First-principles data

Crystal, Symmetry, Method, Result
Hf₂Zn₂Al, P4/mbm, r2SCAN, reflectivity (450 nm) 54 %; reflectivity (550 nm) 52 %; reflectivity (633 nm) 55 %; reflectivity (650 nm) 57 %
LiCdInF₆, P4₂nm, r2SCAN, Li–F nearest-neighbor distance 2.07 Å; In–F nearest-neighbor distance 2.08 Å; Cd–F nearest-neighbor distance 2.19 Å
Na₁₇Al₅O₁₆, Cm, r2SCAN+SOC, hole-band spin splitting 1 meV; conduction-band spin splitting 0.00 meV
LaSc₂NiRh₂Sn₃, Amm2, r2SCAN, real relative permittivity (n² − k²) at 633 nm 4.6; Im(ε) at 633 nm 22
Zr₂BiP, P6₃/mmc, r2SCAN, unscreened Drude ħω_p 2.43 eV; unscreened plasma energy (minimum over polarisation directions) 2.32 eV; first (lowest) plasmon energy 17.86 eV; solar-weighted absorptance of an optically thick sample 48 %; light transmittance τ_v of a 10 nm layer 26 %; hyperbolic bandwidth 0.00 eV
PbSn₂GeBr₈, P2/m, r2SCAN+rVV10, Ge–Br nearest-neighbor distance 2.80 Å; Sn–Br nearest-neighbor distance 2.95 Å; Pb–Br nearest-neighbor distance 3.01 Å
FeSi₂O₆, C2/c, r2SCAN+U+rVV10, C46 -1.2 GPa
Ag5Au5In, P-1, r2SCAN, volume per atom 18 Å3/atom
La2Ga2Al5, P4/mmm, r2SCAN, Drude plasma energy ħΩ_p 3.90 eV; root mean square (RMS) electron velocity on the Fermi surface 6.95 ×10⁵ m/s; interconnect figure of merit ρλ 24.4 ×10⁻¹⁶ Ω m²; min. plasma freq. 3.28 eV; highest plasma frequency ω_p in any direction 4.17 eV; product of resistivity and electron mean free path along the most favourable axis 22.0 ×10⁻¹⁶ Ω m²
Cs2NaRh3F12, R-3m, r2SCAN, E_above_hull 8 meV per atom; cohesive energy per atom 3.91 eV/atom; ρ_calc 4.63 g/cm^3
V4GaPN2, P-6m2, r2SCAN, "resistivity × MFP, worst axis 47.9 ×10⁻¹⁶ Ω m²"
Ni₃SnS₄, C2, r2SCAN, volume per atom 18 Å3/atom